Zr₈Mo in I4/mmm, tetragonal / SevenNet-l3i5 (machine-learned potential) (remark: doubtful: it relaxed to a cell whose proportions differ from the given one's by over 8%) / C11 2.71 GPa / C12 188.3 GPa / C13 73.17 GPa / C33 114.9 GPa / C44 25.33 GPa
Pr₂S₂Te in I4/mmm, tetragonal / MACE-MPA-0 (machine-learned potential) / C11 76.91 GPa / C12 27.81 GPa / C13 18.74 GPa / C33 77.42 GPa / C44 -20.72 GPa
Y3Ni3Cd2N2 in R-3m / PBEsol (remark: doubtful: the cell is unstable against strain in DFT) / C11 78.65 GPa / C12 129.5 GPa / C13 88.69 GPa / C33 212.6 GPa / C44 -35.85 GPa
Cs₂GeCl₂At₂ in I4/mmm, tetragonal, constrained to the Cs₂SnCl₂At₂ lattice / PET-MAD-S 1.6 (machine-learned potential) / C11 17.28 GPa / C12 10.38 GPa / C13 1.01 GPa / C33 17.22 GPa / C44 -1.17 GPa
Hf₂ZrVO₈ in P-42m, tetragonal / PET-OMat-S (machine-learned potential) / C11 361.0 GPa / C12 140.0 GPa / C13 128.0 GPa / C33 358.9 GPa / C44 -60.31 GPa
BaPdO₃ in P6₃/mmc, hexagonal / MACE-MPA-0 (machine-learned potential) (remark: doubtful: the cell is unstable against strain in DFT) / C11 121.7 GPa / C12 51.60 GPa / C13 21.66 GPa / C33 131.0 GPa / C44 -18.93 GPa
Mg₂InBi₅ in I4/mmm, tetragonal / HSE06 (remark: doubtful) / C11 62.95 GPa / C12 39.16 GPa
Pb5HgSeTe5 in P3m1 / PET-OMAD-S (machine-learned potential) / C11 16.07 GPa / C12 76.60 GPa / C13 37.07 GPa / C33 55.70 GPa / C44 -32.80 GPa